Simulation summary

formula & theory & remark & electron barrier [eV] & hole barrier [eV] \\
\hline
hexagonal Ti (0001)/tetragonal CdZnTe2 (100) [zincblende (110)] Schottky contact & r²SCAN+rVV10 with HSE06 band edges & this method failed a lab check: a barrier's change between two metals on one substrate & 0.834 & 0.695 \\
1L ZrSe3 on a Pt (100) electrode & r²SCAN+rVV10 with HSE06 band edges & the sheet didn't stay whole; this method failed a lab check: a barrier's change between two contacts, against spectra & 0.247 & 0.977 \\
Pm-3m FeCo(110) on C2/m Y2Si2O7(110) & r²SCAN+rVV10 with HSE06 band edges & this method failed a lab check: a barrier's change between two metals on one substrate & 2.31 & 4.30 \\
P4/nmm HfSiS(001) on P21/c HfO2(10-1) & r²SCAN+rVV10 with HSE06 band edges & this method failed a lab check: a barrier's change between two metals on one substrate & 2.40 & 3.27 \\